formula, case, theory, remark, "barrier to permeation (highest point of the easiest path through the glass, relative to the free gas) [eV]", "barrier to diffusion (highest point of the easiest path through the glass, relative to the lowest site) [eV]", zero-point correction to the barrier to permeation [eV]
amorphous silicon oxycarbide with 9% C and no H (modelled as Si42C10O64), "one Xe atom, at one cell's bottleneck, in a ring of 12 Si, 1 C and 11 O atoms, centred 2.75 Å from the nearest atom of the undisturbed glass, closest contact Xe to O 2.95 Å", r²SCAN+rVV10, "not checked against measurements; the glass is a bond-switching model; the top is approximate, as no saddle converged", 0.33, 0.72, 0.01
standard-density a-SiO2 network prepared by the bond-switch technique, "one H2 molecule, closest guest–host pair H···O at 2.41 Å, in one cell's bottleneck, bounded by a ring of 8 Si plus 8 O and centred 2.12 Å from the nearest atom of the glass without the guest", r²SCAN+rVV10, this method missed its lab check on average over such films; the glass is a bond-switching model, 0.30, 0.43, 0.10